r2SCAN gives P substituting for Ga (site 2 of 2) in beta-Ga2Se3 (space group Cc) (1 in 12) a computed largest E_g near the Fermi energy of 1.437 eV and a computed HOMO-LUMO gap of 1.437 eV. When undoped Ga2Se3 (β, Cc) is measured, the band gap is 1.96 eV (300 K, indirect, electroabsorption).
DD-RSH-CAM predicts that a Pb atom occupying a Na lattice site (next to 3 F and 3 O) in Na2BSO4F3 (space group P-1) (1 in 8) has a computed largest E_g near the Fermi energy of 5.327 eV, a computed HOMO-LUMO gap of 4.420 eV, a total spin magnetic moment of the cell of 1 μB and a largest local magnetic moment (spin contribution) of 0.259 μB.
r2SCANh gives InAl3B2P6 (space group P3m1) a computed largest E_g near the Fermi energy of 0.304 eV and a computed HOMO-LUMO gap of 0.304 eV.
LDA gives a neutral P interstitial in Na3Ca3AlP4 (space group P63mc) (44-atom cell) (remark: doubtful: the moment doesn't fit the electron count, so bands are partly filled on this k-mesh) a computed largest E_g near the Fermi energy of 0.397 eV and a computed HOMO-LUMO gap of 0.000 eV.